DFT results

| Compound | Symmetry | Case | Method | P–N bond length at the defect [Å] |
|---|---|---|---|---|
| alpha-quartz GeO2 | P3121 | N on O's site next to P on Ge's site, charge 0, C1 symmetry | HSE06 at r²SCAN's lattice | 1.536 |